Simulation summary

## clean Mo(110) vs. amorphous SiO2 with 4.1 OH/nm², initial uptake of MoCl5 after the inhibitor tris(dimethylamino)(methyl)silane (100 Pa; a layer with a one-molecule gap in each cell wherever it stays), gas-phase precursor at a pressure of 10 Pa
transition-state theory on optB88-vdW//r2SCAN+rVV10 (no better than guessing on published processes) results
remark: r2SCAN+rVV10 missed its lab check on sticking probabilities; first steps on ideal surfaces, not a film's selectivity; one patch of a glass that a learned potential made; the slab has a lower form; this approach missed its lab check on selectivity; uptake on Mo(110) may be too high; uptake on SiO2 is rough
orders of magnitude by which uptake on Mo(110) is faster than on SiO2 at 250 °C: 0.0
orders of magnitude by which uptake on Mo(110) is faster than on SiO2 at 400 °C: 0.3